Calculated properties

DFT (r2SCAN) gives InGaAl4As6 (Cm, no. 8) a mean electron effective mass of 0.11 m_e. GAM predicts that Pb6Te3SeS2 (Pmmm, no. 47) (remark: doubtful) has a mean electron effective mass of 0.19 m_e. r2SCAN+D4+SOC gives a 2D sheet of MgBrAt (C2/m, no. 12) (1 layer) a mean electron effective mass of 0.29 m_e. r2SCAN+D3(BJ) gives a 2D sheet of TiS3 (Cmcm, no. 63) (1 layer) a mean electron effective mass of 0.62 m_e. r2SCAN-L predicts that Sr5N2Se2 (C2/m, no. 12) has a mean electron effective mass of 0.28 m_e. r2SCAN+D3(BJ) gives Ga4Al2In2Te3SeS4 (Cm, no. 8) a mean electron effective mass of 0.19 m_e. DFT (PBEsol) predicts that HfSnS4 (Imma) (remark: doubtful: the result may have an error that comes from the set-up or the analysis) has a mean electron effective mass of 0.26 m_e. DFT (PBEsol) gives Mg2HfGeO6 (R3, no. 146) a mean electron effective mass of 0.45 m_e. DFT (LDA) predicts that ZnCdSi2As4 (I-4, no. 82) has a mean electron effective mass of 0.07 m_e. r2SCAN+SOC gives Mo3S5Te (Cm, no. 8) a mean electron effective mass of 0.62 m_e. r2SCAN+D3(BJ) gives a 2D sheet of BiSeI (P21/m, no. 11) (3 layers) a mean electron effective mass of 0.21 m_e. mBJ predicts that MgHgPbSiP4 (I-4) (remark: doubtful) has a mean electron effective mass of 0.52 m_e.